Computed values

compound	system	method	remark	result
clean Mo(110) surface	(dimethylamino)dimethyl(octyl)silane adsorbed, supercell area of 1.54 nm²	RPBE//r2SCAN+rVV10	not checked against measurements; crowded by its periodic images	adsorption energy for molecular (undissociated) adsorption, negative if favorable 0.94 eV
antipolar orthorhombic (Pbca) HfO2 with Cd on 3.12% of the cation sites and compensating vacancies on 1.56% of the O sites	stress-free, one quasi-random Hf31CdO63 cell	r2SCAN	not checked against measurements	shortest pseudocubic lattice parameter 5.008 angstrom; b_pc (a_pc ≤ b_pc ≤ c_pc) 5.082 angstrom; longest pseudocubic lattice constant 5.234 angstrom
amorphous indium-zinc oxide (1:3 In:Zn)	Zn atom (bonded to 5 O at 1.92 to 2.17 Å), pristine, quenched model 3	r2SCAN with semicore states	such values missed their lab check; a learned potential made the glass	⁶⁷Zn quadrupole coupling constant (C_Q) -10.1 MHz
gaseous AlMe(iBu)⁻	singlet, anion of: isobutyl(methyl)aluminium	ωB97X-D3(BJ)	-	zero-point vibrational energy 4.201 eV